DFT results

dielectric-dependent r2SCAN hybrid on r2SCAN geometries predicts that the Frank partial at the edge of an interstitial-type faulted loop in zinc telluride (F-43m, no. 216) ((111) stacking fault bounded by 1/3⟨111⟩ partials running along ⟨110⟩, minimum-energy core found, arrayed dipoles with a core-to-core spacing of 22 Å) (remark: not checked against measurements) has an average line energy of the Te- and Zn-terminated dislocation cores, sum of core, elastic strain and fault terms of 0.799 eV/Å.
r2SCAN predicts that diamond cubic Si (Fd-3m) has a nearest-neighbor Si–Si distance d_NN (×4) of 2.36 Å and a Si–Si bond-stretching force constant (4 nearest Si neighbours) of 7.8 eV/Å².
scalar-relativistic Hartree-Fock predicts that an isolated pair of neutral Ne and Zr atoms (lowest electronic state found, spin-unrestricted) (remark: unlike r2SCAN's) has a number of spin-up minus spin-down electrons with the atoms 1.3 Å apart of 2, a number of spin-up minus spin-down electrons with the atoms 1.4 Å apart of 2 and a number of spin-up minus spin-down electrons with the atoms 1.5 Å apart of 2.
r2SCAN on r2SCAN+rVV10 geometries gives a Mo atom (in F6Mo; bonded to 6 F, and to O of the surface) of reacted MoF6 (turned into F6MoO (with O from the slab, on In and Zn)) on amorphous InGaZnO4 with a surface OH density of 6.9 nm⁻² (adsorption density 0.86 nm⁻²) (remark: one small patch, and a learned potential made the glass; the surface is metastable, as it has a lower form; other products may be lower) a Bader effective charge of molybdenum in the ground state of 3.00 e.
HSE06 gives Y3Cu4Sn4 (Immm, no. 71) (crystal structure from r²SCAN, cell edges a, b, c in order of increasing length) a ballistic conductance per unit area across the (001) plane of 0.173 ×10¹⁵ S/m², a ballistic conductance per unit area across the (100) plane of 0.264 ×10¹⁵ S/m², a ballistic conductance per unit area across the (010) plane of 0.192 ×10¹⁵ S/m², a ballistic conductance per unit area across the (110) plane of 0.262 ×10¹⁵ S/m², a ballistic conductance per unit area across the (101) plane of 0.262 ×10¹⁵ S/m² and a ballistic conductance per unit area across the (011) plane of 0.198 ×10¹⁵ S/m².
r2SCAN+rVV10 gives Zn0.67Mg0.33O (wurtzite, [V_O] = 6.25% of O sites, uncompensated) (stress-free, single Zn32Mg16O45 special quasirandom structure, collective polarization reversal through the hexagonal-BN-like intermediate) a volume per cation site at the transition state of 21.76 Å3, a c/a (TS) of 1.281 and a calculated energy gap (at the transition state) of 2.08 eV.
HISS + transition-state theory with a kT/h prefactor gives a threefold-coordinated Si atom with one dangling bond and three N neighbours, near the interface between Si3N4 and the polar faces of Al0.25Ga0.75N (1.0 Å into the amorphous Si3N4 from interface 2, the N face, (000-1), of Al0.25Ga0.75N against Si3N4, total charge +1, reaction: Si-H + H on an anion → bare Si + H2) (remark: one path at one site in one model; the bonds that change differ from those named; not checked against measurements) a log10 of the ZPE-corrected forward rate constant in s⁻¹ at 125 °C of -10.5 and a log10 of the ZPE-corrected forward rate constant in s⁻¹ at 400 °C of -0.7.
rev-vdW-DF2 on r2SCAN+rVV10 geometries predicts that the reaction Si-CH3 + H2 → Si-H + CH4 of one molecule with one Si-CH3 bond in OSG (SiCOH) with one methyl group per three Si atoms (modeled as Si30C10O55H30) (one representative site, d(Si–C) = 1.84 Å, attacked Si bound to 3 O + 1 C, leaving C to 3 H + 1 Si, ∠Si–C–X = 111°, 111°, 111°) (remark: the same calculation in r2SCAN+rVV10 missed its lab check on reaction energies; the glass is a bond-switching model) has a ΔE_rxn (vs. free molecule + empty glass, by-product removed to the gas phase, negative = favourable) of 0.05 eV.
r2SCAN+rVV10 predicts that a 2-atom Ni cluster on bare WC(0001), ending in W (lowest form found, unreacted with the surface) (remark: this method missed its lab check) has an E_b = [n E_adatom/slab − E_cluster/slab − (n − 1) E_slab]/n of 0.06 eV, a single-atom removal energy, referenced to an isolated adatom on the surface of 0.11 eV, an E/atom above the bulk metal of 0.24 eV and a cohesive energy per atom of the adsorbed cluster, including its bonding to the surface, vs. free atoms (positive = bound) of 4.61 eV.
HSE06 gives a Si atom (bonded to 2 O at 1.62 to 1.65 Å, 1 Si at 2.37 Å and 1 Ge at 2.46 Å; 1.0 Å into the Si0.25Ge0.75 from the interface) in a stack of SiO2/relaxed Si0.25Ge0.75(001) (remark: one small model of the interface; the alloy is an ordered stand-in) a ground-state IAO charge of Si of 1.08 e.
rev-vdW-DF2//r2SCAN+rVV10 gives NH3 on a β-Si3N4(10-10) substrate with NH2 and NH areal densities of 4.5 and 4.5 nm⁻², respectively (coverage 0.76 × 10¹⁴ cm⁻², molecular state) (remark: not checked against measurements) an adsorption energy, defined as E(adsorbate/surface) − E(surface) − E(free adsorbate) of -0.38 eV.
PBEsol on r2SCAN geometries predicts that S on Se's site at the intrinsic stacking fault on (111) in ZnSe (F-43m) (charge 0) (remark: not checked against measurements) has a segregation energy at the site closest to the fault plane (negative = bound) of 0.003 eV and an E_seg at the most stable site near the fault, negative for binding of 0.001 eV.
r2SCAN predicts that C interstitial at the (0001) I2 stacking fault in zirconium (P63/mmc, no. 194) has a d_min(C–X) at the minimum-energy site in the fault, X = any neighbouring atom of 2.258 Å, a distance between C and its closest neighboring atom, far from the fault of 2.267 Å and a V_rel (far from the fault) of 7.5 Å3.
rev-vdW-DF2 predicts that a bilayer of α-In2Se3 (fourfold side down) on α-In2Se3 (fourfold side up) midway between AcBbA BcCaB and AcBbA CaAbC stacking (at +2% biaxial strain, sites lettered from the bottom, anions in capitals) (remark: not checked against measurements; a layer's own planes slip at some shifts, so it may keep its form only by symmetry; sensitive to the choice of valence shells) has an interlayer sliding energy measured from the AcBbA BcCaB registry of 23.51 meV per unit cell and an interlayer gap Δz between the interfacial atomic planes of 3.157 Å.
r2SCAN ΔSCF gives an aluminum self-interstitial in α-aluminum oxide (R-3c, no. 167) (charge -1, atom: Al with 3 O at 1.90 to 1.92 Å and 2 Al at 2.23 to 2.30 Å, part of the defect) (remark: such values missed their lab check, which had only other elements) a change in aluminum 2p binding energy from its perfect-crystal value of -4.54 eV, an Al 2p initial-state CLS vs. defect-free bulk of -3.61 eV and a final-state term of the Al 2p CLS (referenced to the defect-free bulk) of -0.93 eV.
optB88-vdW//r2SCAN+rVV10 gives the reaction HfCp(NMe2)3 → Hf(C5H5)(NMe2)2* + NMe2* (HfCp(NMe2)3 = (cyclopentadienyl)tris(dimethylamido)hafnium) at a full inhibitor layer of CF3COOH (bound by CF3COOH → C2O2F3* + ½ H2; 6.1 per nm²), less one molecule per cell, on bare Cu(111) (1.48 nm² cell) (remark: not checked against measurements; a surface atom is drawn up, over an unknown barrier; from a constrained structure, not a true saddle; the inhibitors move aside, over an unknown barrier) an E_TS relative to the separated reactants of 0.11 eV and a TS energy on the inhibited surface relative to that on the uninhibited surface, each at its best site of 0.51 eV.